Ca8Pd3Au2 (Cmmm) / r2SCAN / mean atoms-in-molecules (AIM) charge on Ca: 1.29 e / mean atoms-in-molecules (AIM) charge on Pd: -1.92 e / mean atoms-in-molecules (AIM) charge on Au: -2.27 e